Simulation summary

amorphous InGaZnO4 (cooled at 270 K/ps), O atom (bonded to 2 In and 1 Zn at 1.95 to 2.07 Å), defect-free, quenched sample 3 | LAK on r2SCAN geometries (remark: such values missed their lab check; a learned potential made the glass) | quadrupole coupling C_Q of ¹⁷O: -4.45 MHz